When the F_O defect in amorphous InGaZnO4 with a low mass density of 4.75 g cm⁻³ is calculated with HSE06 (remark: a learned potential made the glass; not checked against measurements; some of its traps are shallow in r2SCAN, and may ionise in a larger cell), the site-to-site variation (standard deviation) of the +1/-1 defect level is 0.26 eV.